First-principles data

We ran optB88-vdW//rev-vdW-DF2 on bond scission in SiH2Cl2* yielding SiHCl2* + H* on Si-terminated Mo3Si(110) after adsorption of an additional 8.9 Si atoms nm⁻² (1.35 nm² cell) (remark: the same calculation in rev-vdW-DF2 missed its lab check on clean surfaces' barriers; it binds differently on the clean surface) and found that its difference in gas-referenced transition-state energy between the covered and clean surfaces (covered − clean) is 1.12 eV.
When a Zr–Y defect pair (ZrHf–YHf) in m-HfO2 (charge 0, spin 1/2, about C1 symmetry, nucleus: Hf with 7 O at 2.04 to 2.21 Å, 2.14 Å from the atom with the most spin) is calculated with DD-PBE0 on HSE06 geometries, the Voronoi atomic spin population ρ is -0.014 electrons.
When 1L MgCl2 sliding on 1L PtSe2 in parallel orientation from AbC-AbC to AbC-BcA stacking (sites lettered from the bottom, anions in capitals, strained to a common lattice) is calculated with optB86b-vdW (remark: not checked against measurements; sensitive to the choice of valence shells), the interlayer binding energy (in AbC BcA stacking) is 16.83 meV/Å², the interlayer sliding barrier out of the AbC BcA stacking is 12.42 meV per unit cell, the sliding barrier per area (out of AbC BcA stacking) is 1.059 meV/Å², the sliding energy barrier from AbC AbC stacking is 11.43 meV per unit cell and the peak interlayer shear stress (out of AbC BcA stacking) is 244 MPa.
When Ni_Ga at the Ga core of the vacancy-type Frank partial dislocation in GaAs in F-43m (Burgers vector 1/3⟨111⟩, line along ⟨110⟩, fault plane (111), lowest core structure found, one defect per 16.0 Å of line) is calculated with HSE06 on r2SCAN geometries (remark: not checked against measurements), the ground-state charge of the core-segregated defect with EF at the middle of the band gap is 0.00 e, the equilibrium charge state q in the bulk for EF = E_VBM + Eg/2 is -1 e, the ε(0/-2) − E_VBM,bulk at the core is 0.73 eV, the 0/-1 charge-state transition energy in the bulk crystal, away from the dislocation, referenced to the bulk valence band edge is 0.11 eV and the -1/-2 charge-state transition energy in the bulk crystal, away from the dislocation, referenced to the bulk valence band edge is 1.26 eV.
We ran DFT (r2SCAN) on a Ga atom (bonded to 5 O; to 6 O without the defect; 2.23 Å from the defect) at an O vacancy (charge +2; the missing O was bonded to 2 In and 2 Ga; nearest metals Ga at 2.2 Å, Ga at 2.3 Å, In at 2.3 Å, In at 2.4 Å and Ga at 3.6 Å) in amorphous In-Ga oxide (In:Ga = 3:1) (remark: such values missed their lab check; a learned potential made the glass) and found that its C_Q (e²qQ/h) of ⁷¹Ga is 18.9 MHz and its EFG asymmetry parameter η is 0.23.
When C on Si's site next to Ti on Si's site in beta-Si3N4 in P63/m (charge -3, spin 1/2, about C1 symmetry, nucleus: Ti with 4 N at 1.91 to 2.07 Å, part of the defect and with the most spin) is calculated with DD-PBE0 on HSE06 geometries (remark: not checked against measurements; the sign means little, as η is near 1), the CQ(⁴⁷Ti) is 30.6 MHz.
We ran harmonic transition-state theory on RPBE//rev-vdW-DF2 on the surface reaction SiCl3CH3_ads → CH3_ads + SiCl3_ads at the Co/Si-terminated (110) surface of CoSi2 (remark: a lower path, on which other bonds change too, may exist; the reactant is unbound in this method, so this means little) and found that its base-10 logarithm of the forward reaction rate constant in s⁻¹ at 200 °C is -10.1, its base-10 logarithm of the forward reaction rate constant in s⁻¹ at 300 °C is -6.3 and its base-10 logarithm of the forward reaction rate constant in s⁻¹ at 400 °C is -3.6.
When an ordered monolayer of the amine C12H27N (R-NH2 → RNH2*, R = dodecyl) on clean RuO2(110) (2.55 molecules per nm², 1 per cell) is calculated with rev-vdW-DF2 (remark: this kind of calculation missed its lab check; r2SCAN+rVV10's magnetism here may be an artefact; such tilts were far too large; without spin, though the layer may be magnetic), the angle between the chain axis and the surface normal is 63 deg.
When an O vacancy with 2 H atoms added near the interface between amorphous Al2O3 and β-Ga2O3(-201) (0.7 Å into the amorphous Al2O3 from interface 2) is calculated with HISS (remark: one site in one model; a lower structure may be missing; not checked against measurements), the total energy gain from adding 2 free H atoms, charge state +2 throughout is 4.74 eV.
When the aqueous cleavage of the Ge-Ge bond of Ge(OGeH3)(GeH3)2-GeH3 (a cluster model of germanium under its native oxide) by F⁻ (3 further explicit waters, etchant at 1 mol/L, direct path with no adduct) is calculated with LC-ωPBE-D3(BJ)/SMD//B3LYP-D4 (remark: this method missed its lab check; the change with temperature is unreliable; ωB97M-V's barriers for Ge and SiGe are far above those from measured etch rates), the log10 k (Eyring, per bond, k in s⁻¹, 80 °C, 1 M etchant) is -11.4.
We ran r2SCAN ΔSCF on a Ga atom (neighbours O at 1.81, 1.83 and 1.94 Å; H at 1.61 Å; nearest metal Ga at 3.05 Å; 1.61 Å from the defect) at an O vacancy holding two H (charge 0; as two H on metals; the missing O was bonded to 1 Ga and 2 Zn; nearest metals Ga at 1.8 Å, Zn at 2.0 Å, Zn at 2.1 Å, Zn at 2.8 Å and Zn at 3.7 Å) in amorphous gallium-zinc oxide (1:1 Ga:Zn) (remark: not checked against measurements; a learned potential made the glass) and found that its ΔEB(Ga 2p) with respect to the pristine-film Ga average is 0.31 eV.
When the band of the antisymmetric B-F stretch of F bonded to B (one mode per cell) at the reacting site before the step F* + BF2* → BF3 (earlier: BF3 dissociates at its bond to F) on bare iridium (111) substrate (1.0 nm² cell) is calculated with rev-vdW-DF2 (remark: such values missed their lab check in r2SCAN+rVV10), the harmonic vibrational frequency is 1259 cm⁻¹.